Computed values

| formula | symmetry | functional | remark | result |
|---|---|---|---|---|
| Zr2Co17 | R-3m | DFT (r2SCAN) | - | rigidity modulus 81 GPa; elastic modulus 212 GPa |
| CaV4O9 | P4/n, #85 | r2SCAN+U+rVV10 | the magnetic order is undecided | total magnetic moment per atom 0.00 μ_B/atom |